Calculated properties

ScPtCd(30-32) surface (space group P-62m) by r²SCAN → γ_surf 1.16 J m-2
Ti₄N₅ (space group I4/m), Vac_N× by r²SCAN → net moment change per monovacancy (ΔM_vac) 0.00 μB
YCu₄Si₂(151) surface (space group Cmmm) by r²SCAN → workfunction 4.17 eV
Fe₂VSe₃ (space group P2₁/m) by r²SCAN → calculated lowest direct bandgap 0.29 eV